Simulation summary

We ran HSE06 on an O vacancy near the interface of amorphous Al2O3 on amorphous SiO2 (5.4 Å into the amorphous Al2O3 from interface 2, at a site bonded to 2 Al) (remark: one site in one model; a metastable level; this method missed its lab check) and found that its Fermi level above the amorphous Al2O3 VBM at which charge states +1 and 0 have equal formation energy is 3.53 eV, its conduction band minimum of amorphous Al2O3 minus the (+1/0) charge transition level is 1.91 eV, its Fermi level above the amorphous SiO2 VBM at which charge states +1 and 0 have equal formation energy is 4.02 eV and its conduction band minimum of amorphous SiO2 minus the (+1/0) charge transition level is 3.45 eV.